Computed values

At the vdW-DF2 level, Rh(111) with adsorbed SiCl4 and no other surface species or termination layer (coverage 1.01 per nm², reacted: split into SiCl3 (on Rh) and Cl (on Rh), 1 Si-Cl bond opened) (remark: the same calculation in r2SCAN+rVV10 missed its lab check; other products may be lower) shows a reactive adsorption energy from the gas (negative if exothermic) of -1.57 eV.

At the HSE level, Ge on Si's site next to interstitial C in diamond cubic Si (Fd-3m) (charge -1, spin 1/2, about Cs symmetry, nucleus: Si with 1 C at 1.80 Å, 2 Si at 2.32 Å and 1 Ge at 2.47 Å, 3.02 Å from the atom with the most spin) (remark: the isotropic part lacks core polarization) shows a principal ²⁹Si hyperfine value (smallest in size) of -65.5 MHz, a principal ²⁹Si hyperfine value (middle in size) of -66.3 MHz and a principal ²⁹Si hyperfine value (largest in size) of -69.7 MHz.

According to rev-vdW-DF2, the reaction NH2* + NH* → NH3* + N* on Mo/N-terminated β-Mo2N(001) (remark: not checked against measurements; the program warned about an electronic state) has a reaction energy (each species adsorbed separately) of 0.19 eV.

According to HSE06 on r2SCAN geometries, an H atom (neighbours Ga at 1.98 Å (which has 3 O); nearest O at 2.51 and 2.60 Å; H at 0.843 Å) at an O vacancy holding two H (charge +1; as H2; the missing O was bonded to 3 Ga; nearest metals Ga at 1.8 Å, Ga at 2.2 Å, Ga at 2.3 Å, Ga at 3.3 Å and In at 3.4 Å) in amorphous In-Ga oxide (In:Ga = 1:1) (remark: not checked against measurements; a learned potential made the glass; it may ionize in a larger cell; this form is never the stable one in HSE06) has an isotropic ¹H hyperfine coupling of 51.9 MHz, a principal ¹H hyperfine value (smallest in size) of 34.2 MHz, a principal ¹H hyperfine value (middle in size) of 36.4 MHz and a principal ¹H hyperfine value (largest in size) of 85.2 MHz.

According to harmonic transition-state theory on r2SCAN+rVV10//rev-vdW-DF2, the reaction CHCC* → CH* + C2* on Si-terminated C49-TiSi2(021) (axes a < c < b) (remark: the same calculation in rev-vdW-DF2 missed its lab check on barriers) has a log10 of the forward rate constant in s⁻¹ (200 °C) of -4.3, a log10 of the forward rate constant in s⁻¹ (300 °C) of -1.3, a log10 of the forward rate constant in s⁻¹ (400 °C) of 0.8 and a log10 of the backward rate constant in s⁻¹ (300 °C, per site at unit coverages) of -1.2.

At the r2SCAN+rVV10 level, a full inhibitor layer of aniline (bound by aniline → C6H6N* + ½ H2) on bare WC(0001), ending in W (0.88 nm² cell, 3.4 molecules per nm²) (remark: another form of the layer is likelier) shows a mean length of the N-W bonds to the surface of 2.32 Å, a mean length of the C-W bonds to the surface of 2.35 Å, a mean Bader charge of a molecule's largest adsorbed fragment of -1.32 e and a change in the cell's dipole moment from the uninhibited surface (positive if its positive end points outward) of 1.19 e Å.

At the r2SCAN+rVV10 level, Ru(EtCp)2 adsorbed on hydroxylated monoclinic ZrO2(-111), with 4.5 bridging OH per nm² (adsorbed without dissociation, 0.75/nm²) shows a shortest bond from adsorbate C to surface Zr of 2.89 Å, a largest change in Ru-C bond length on adsorption of 0.016 Å and a largest change in C-C bond length on adsorption of 0.012 Å.

At the LAK ΔSCF on r2SCAN geometries level, an O atom (neighbours Zn at 1.89 Å (which has 4 O), Zn at 1.94 Å (3 O), In at 2.05 Å (4 O), Zn at 2.33 Å (5 O); 3.89 Å from the defect) at an O vacancy holding one H (charge -1; as H on metal; the missing O was bonded to 1 In and 3 Zn; nearest metals In at 1.4 Å, Zn at 2.2 Å, Zn at 2.4 Å, Zn at 3.0 Å and In at 3.2 Å) in amorphous-phase InGaZnO4 (remark: not checked against measurements; a learned potential made the glass; metals trap two of the electrons, and in HSE06 such forms are almost never as stable as charge +1; includes a lasting rearrangement of the glass; without the cell's charged background, about 0.2 eV higher per unit of positive charge) shows a core-level O 1s binding-energy shift (relative to its element's mean in the defect-free film) of -0.86 eV.

According to r2SCAN with HSE06 band edges, Pd on Ga's site in wurtzite GaN (P63mc) (in the growth that favours it most, with chemical potentials relative to the elements of -1.05 eV for Pd and -0.27 eV for Ga) (remark: not checked against measurements) has a formation energy with Fermi level at valence band top (charge +2) of 4.83 eV, a formation energy with Fermi level at valence band top (charge +1) of 5.20 eV, a formation energy with Fermi level at valence band top (charge 0) of 6.00 eV, a formation energy with Fermi level at valence band top (charge -1) of 8.27 eV, a formation energy with Fermi level at valence band top (charge -2) of 11.35 eV and a formation energy with Fermi level in mid gap of 6.00 eV.

At the ωB97X-D3(BJ) level, the reactant complex of the gas-phase ligand exchange TiF4 + SiH3N(CH3)2 → Ti(N(CH3)2)F3 + SiH3F (singlet) shows an entropy at 298 K and 1 bar relative to the separated reactants of -170.0 J/(mol K) and a total Hirshfeld charge on the first reactant's atoms of -0.23 e.

According to r2SCAN on r2SCAN+rVV10 geometries, intact adsorbed CHF3 on clean α-Al2O3(0001) (adsorbate coverage of 0.73 per nm²) has a shift of the vacuum level by the adsorbate (relative to the adsorbate-free surface) of -0.05 eV.

At the r2SCAN+rVV10 level, TiI4 adsorbed on Si0.5Ge0.5(100)-(2×1), with one H on each dimer atom (coverage 0.82 per nm², intact) (remark: not checked against measurements; one random arrangement of the alloy) shows an adsorption energy (negative if bound) of -0.49 eV.

At the r2SCAN+rVV10 level, a single Na atom on unsupported pristine trigonal-prismatic (1H) monolayer MoS2 at 2% equibiaxial tensile strain (transition state for permeation through the layer) shows a deformation energy of the sheet of 6.30 eV.

According to r2SCAN-D4//ωB97X-D3(BJ), the gas-phase dissociative electron attachment e⁻ + SnH3(SMe) → SnH2(SMe)⁻ + H (remark: not checked against measurements) has a thermochemical threshold energy at 0 K of 0.77 eV.

According to r2SCAN molecular dynamics, one impact of a neutral 6.8 eV Xe atom on clean Pt(111) surface (incident angle 45° (0° = normal), undeflected path 0.94 Å from one Pt and 1.90 Å from a second, both in the top layer, sample at 0 K, depths referenced to the topmost host atom, negative outward) (remark: one trajectory, not a mean) has a kinetic energy of the projectile (at 108.8 fs) of 4.67 eV, a kinetic energy of the projectile (at 134.4 fs) of 3.92 eV, a kinetic energy of the projectile (at 189 fs) of 4.07 eV, a kinetic energy of the projectile (at 241.5 fs) of 4.26 eV, a kinetic energy of the projectile (at 293.5 fs) of 4.23 eV and a kinetic energy of the projectile (at 345.8 fs) of 4.17 eV.

According to HSE06-D3//r2SCAN+rVV10, ZnMe2 adsorbed on α-cristobalite SiO2(101) with 2.4 OSiMe3 and 2.4 OH per nm² (adsorbed without dissociation, 0.61/nm²) (remark: not checked against measurements; distant slab atoms move, so it may depend on the cell's size; one of several forms of this termination) has an adsorption energy (negative if bound) of -0.65 eV.

According to r²SCAN, tetragonal (P42/nmc) HfO2 (clamped to the polar phase's (001) plane at 0% biaxial strain, in its own lowest orientation) (remark: the same calculation in r2SCAN+rVV10 missed its lab check; functionals disagree widely) has a mean static permittivity (at fixed strain) of 130.2, a static permittivity normal to the film (at fixed strain, with its fourfold axis in the film's plane) of 194.8, a lowest principal static permittivity (at fixed strain) of 16.5, a middle principal static permittivity (at fixed strain) of 179.2 and a highest principal static permittivity (at fixed strain) of 194.9.

According to HSE06 on r2SCAN+rVV10 geometries, non-polar orthorhombic (Pbcn) HfO2 with In on 6.25% of the cation sites and Ta on 6.25% of the cation sites (stress-free, one quasi-random Hf28In2Ta2O64 cell) (remark: not checked against measurements) has an energy relative to the polar Pca21 phase of -23.1 meV per formula unit.

According to LAK on r2SCAN geometries, a Ga atom (bonded to 4 O; 3.64 Å from the defect) at interstitial H (charge -1; as a hydroxyl; nearest metals Ga at 2.5 Å, Ga at 2.5 Å, Zn at 2.6 Å, Zn at 2.7 Å and Ga at 3.1 Å) in non-crystalline Ga-Zn oxide of metal composition Ga:Zn = 2:1 (remark: such values missed their lab check; a learned potential made the glass; metals trap two of the electrons, and in HSE06 such forms are almost never as stable as charge +1; includes a lasting rearrangement of the glass) has a quadrupole coupling C_Q of ⁷¹Ga of -18.8 MHz.

According to ωB97X-D3(BJ), gaseous ZrCl4(NCMe)⁻ (doublet, in loosely held pieces, anion of: (acetonitrile)tetrachlorozirconium) has a zero-point energy of 1.378 eV.

At the r²SCAN level, ZnO (P63mc) at a doping level of 2.6×10²¹ cm⁻³ (6.25% substitution of Zn by In) (periodic dopants in charge state q = 0, undoped lattice parameters from r2SCAN, w/o SOC) (remark: the same calculation in HSE06 missed its lab check) shows an optical effective mass along c (undoped host with as many electrons in rigid bands) of 0.570 m_e and an optical effective mass perpendicular to c (undoped host with as many electrons in rigid bands) of 0.592 m_e.

According to RPBE on r2SCAN geometries, a W-on-Co substitution (W_Co) in cobalt disilicide (CoSi2) (Fm-3m, no. 225) (remark: not checked against measurements) has a solution energy (against bulk W and bulk Co) of 3.11 eV.

At the harmonic transition-state theory on rev-vdW-DF2 level, the reaction AlH(CH3)2Cl* + RuCl3* → Ru(CH3)Cl3* + AlH(CH3)Cl* on Al-terminated RuAl(100) (remark: this method missed its lab check on barriers; a bond is so stretched that an adsorbate may be little more than its pieces; the barrier may be too low, as DFT didn't follow the whole path; a lower minimum lies just before the saddle) shows a log10 of the forward rate constant in s⁻¹ (200 °C, per site at unit coverages) of 7.1, a log10 of the forward rate constant in s⁻¹ (300 °C, per site at unit coverages) of 8.0 and a log10 of the forward rate constant in s⁻¹ (400 °C, per site at unit coverages) of 8.6.

According to harmonic transition-state theory on rev-vdW-DF2, the decomposition of chemisorbed or physisorbed CH3CHO to surface-bound CH3CO and H on Al/Rh-terminated RhAl(110) (remark: this method missed its lab check on barriers) has a log10 of the forward rate constant in s⁻¹ (200 °C) of 10.3, a log10 of the forward rate constant in s⁻¹ (300 °C) of 10.9, a log10 of the forward rate constant in s⁻¹ (400 °C) of 11.3, a log10 of the backward rate constant in s⁻¹ (300 °C, per site at unit coverages) of 4.8 and a log10 of the reaction probability per collision from the gas (300 °C) of 0.0.